compound  case  method  remark  result
SiF<sub>3</sub>N(CH<sub>3</sub>)<sub>2</sub>* fragmentation step giving N(CH<sub>3</sub>)<sub>2</sub>* + SiF<sub>3</sub>* on a NiSi(111) slab with an Ni/Si mixed termination  -  optB88-vdW//rev-vdW-DF2  not checked against measurements  surface reaction energy ΔE, each adsorbate in its own cell -0.81 eV
amorphous Si<sub>3</sub>N<sub>4</sub>, surface groups: 4.3 NH<sub>2</sub>/nm² + 4.3 NH/nm²  butanethiol adsorbed, 1.16 nm² supercell, gas pressure 10 Pa  transition-state theory on r²SCAN+rVV10  not checked against measurements; one patch of a glass that a learned potential made; the slab has a lower form  log10 of the equilibrium fractional coverage by the intact molecule at 250 °C, ignoring reactions -6.5